Computed values

Si3N4 layer on the (001) surface of silicon, N vacancy (charge -1; 3.2 Å into the amorphous Si3N4 from the interface; nearest its centre are Si at 0.8 Å, Si at 1.7 Å and Si at 2.3 Å) in a stack
functional: PBEsol on HSE06 geometries
remark: atoms' shifts narrowly missed their lab check; one small model of the interface
initial-state N 1s binding-energy shift caused by the defect (one atom 3.1 Å from the defect's centre, the lower in value of 2 sorts there): -0.40 eV
initial-state N 1s binding-energy shift caused by the defect (one atom 3.1 Å from the defect's centre, the higher in value of 2 sorts there): -0.24 eV
initial-state Si 2p binding-energy shift caused by the defect (one atom 3.2 Å from the defect's centre): -0.43 eV
initial-state N 1s binding-energy shift caused by the defect (one atom 3.2 Å from the defect's centre): -0.36 eV
initial-state N 1s binding-energy shift caused by the defect (one atom 3.4 Å from the defect's centre): -0.58 eV